DFT results

1. Nb-W-Mo compound Nb<sub>3</sub>W<sub>2</sub>Mo<sub>4</sub> (P-3m1, No. 164), (10-10) surface plane, d<sub>slab</sub> = 7.8 Å: r2SCAN+SOC work function Φ 3.98 eV
2. La2CoSi (R3m), (11-20) surface, 10.1 Å film: r2SCAN meta-GGA work function Φ 2.89 eV
3. Ni-Cu compound Ni<sub>5</sub>Cu<sub>6</sub> (C2/m, No. 12), (100) surface plane, d<sub>slab</sub> = 12.2 Å: r2SCAN meta-GGA work function Φ 4.59 eV
4. RuIr5 (Cmmm), (100) surface, 7.6 Å film: r2SCAN+SOC work function Φ 5.52 eV
5. Zr-Ni-In compound Zr<sub>2</sub>Ni<sub>2</sub>In (Cmmm, No. 65), (110) surface plane, d<sub>slab</sub> = 11.3 Å: HSE06 hybrid DFT work function Φ 3.67 eV
6. Pd2AsTe (P-6m2), (11-20) surface, 7.9 Å film: WC work function Φ 4.74 eV
7. yttrium nickel aluminum germanide YNiAl<sub>4</sub>Ge<sub>2</sub> (R-3m, No. 166), (11-20) surface plane, d<sub>slab</sub> = 4.1 Å: DFT (PBEsol) work function Φ 4.06 eV
8. LaPdSn (Pnma), (001) surface, 7.9 Å film: DFT (PBEsol) work function Φ 3.03 eV
9. Ta-Ir-Zn compound TaIrZn<sub>2</sub> (I-4m2, No. 119), (100) surface plane, d<sub>slab</sub> = 8.3 Å: vdW-DF-C09 work function Φ 4.17 eV
10. Y3Se2 (R-3c), (10-11) surface, 5.7 Å film: DFT (PBEsol) work function Φ 3.12 eV
11. SrIn8 (I4/mmm), (100) surface, 9.8 Å film: r2SCAN meta-GGA (remark: doubtful: the cells may differ in a second way, such as a distortion that only some of them made, so their differences needn't come from the stated change) work function Φ 3.93 eV
12. iron telluride Fe<sub>2</sub>Te (P-3m1, No. 164), ultrathin sheet, 2-layer stack: rVV10 work function Φ 4.20 eV
13. Pt8Al, (100) film, about 8 Å thick ({110} on the underlying cubic axes): r2SCAN meta-GGA work function Φ 5.22 eV
14. CsCl-type CuGd(110) slab, d<sub>slab</sub> = 9.7 Å: HSEsol work function Φ 3.14 eV
15. CsSSe<sub>2</sub>V(010) slab (P-1, No. 2), d<sub>slab</sub> = 13.1 Å: DFT (PBEsol) work function Φ 3.34 eV
16. cobalt gallium germanide Co<sub>5</sub>Ga<sub>4</sub>Ge (P4/mmm, No. 123), (110) surface plane, d<sub>slab</sub> = 8.0 Å: HSE06 hybrid DFT (remark: doubtful) work function Φ 4.21 eV
17. Ag-Al compound Ag<sub>4</sub>Al (I4/m, No. 87), (100) surface plane, d<sub>slab</sub> = 9.5 Å: HSE06 hybrid DFT work function Φ 3.88 eV
18. SrCaRhGa (R3m), (11-20) surface, 8.5 Å film: r2SCAN meta-GGA work function Φ 3.01 eV
19. FeCuO (P4/nmm), sheet, 2 layers: rVV10 (remark: not the ground state) work function Φ 4.76 eV
20. Ag-Al compound Ag<sub>5</sub>Al<sub>3</sub>, (100)-cut slab, ~9 Å thick ({103} of the parent tetragonal lattice), outermost Ag replaced by Au: rMS-RPBEl work function Φ 4.39 eV
21. PdZrAs2 (P4/nmm), (100) surface, 3.9 Å film: MGGAC work function Φ 4.47 eV
22. Ti-Ir compound TiIr<sub>8</sub> (I4/mmm, No. 139), (110) surface plane, d<sub>slab</sub> = 23.0 Å: DFT-LDA work function Φ 5.04 eV
23. Au-Sn compound Au<sub>2</sub>Sn<sub>3</sub> (P6<sub>3</sub>/mmc, No. 194), (0001) surface plane, d<sub>slab</sub> = 6.6 Å: DFT (PBEsol) work function Φ 4.07 eV
24. Sr-Mg-Pt-Sn compound SrMgPt<sub>2</sub>Sn (I-4m2, No. 119), (100) surface plane, d<sub>slab</sub> = 4.3 Å: HSE06 hybrid DFT work function Φ 3.08 eV